Compound & Symmetry & Theory & Result \\
\hline
ScV₆Ga₆ & Immm & r2SCAN & nearest neighbours (V–V) 2.57 Å; nearest neighbours (V–Ga) 2.63 Å; nearest neighbours (Sc–Ga) 2.76 Å \\
Ba₂Pt₆InAs & R3̄m & r2SCAN & nearest neighbours (Pt–As) 2.45 Å; nearest neighbours (Pt–In) 2.67 Å; nearest neighbours (Ba–Pt) 3.31 Å \\
Ba₆ZnCo₅Si₆O₂₄ & P1 & r²SCAN+U & nearest neighbours (Si–O) 1.63 Å; nearest neighbours (Zn–O) 1.94 Å; nearest neighbours (Co–O) 1.96 Å; nearest neighbours (Ba–O) 2.69 Å \\
Ti₃Si & Pm3̄m & r2SCAN & nearest neighbours (Ti–Si) 2.80 Å; nearest neighbours (Ti–Ti) 2.80 Å \\